Crystal & Space group & Case & Theory & Remark & Proportion of states on the magnetic ions at the poorer edge of the DMFT band gap, defined as 0 if the gap is absent or set by a broad band [%] \\
\hline
orthorhombic CaMoO$_{3}$ & - & double counting: following, kelvin: 600 & r²SCAN+DMFT at 600 K & - & 0.00 \\
TbCuO3 & Pnma & double counting: following, kelvin: 600 & r²SCAN+DMFT at 600 K & 4f levels left out & 0.00 \\
CuHg3O4 & P-4 & double counting: following, kelvin: 600 & r²SCAN+DMFT at 600 K & - & 1 \\
monoclinic CuO & C2/c & double counting: following, kelvin: 600 & r²SCAN+DMFT at 600 K & - & 47 \\